First-principles data

When ZrMoPI in Pmm2 is calculated with PBE+D3(BJ), the formation energy is -0.50 eV per atom. We ran PBE on TiMo3Co8 in P-4m2 (+2% biaxial strain in the (001) plane) and found that its magnetic moment is 0.38 μB per atom. We ran PBEsol on TaGeSi in No. 153 (+2% biaxial strain parallel to (11-20), zero out-of-plane strain) and found that its density of states within about 0.2 eV of the Fermi level is 0.404 states/eV per atom, its energy relative to the unstrained cell is 16.79 meV/atom and its mean in-plane stress, positive in tension is 8.612 GPa. When the V-Al compound V2Al in No. 136 is calculated with PET-OMat-S (machine-learned potential), the elastic constant C44 is 58.55 GPa.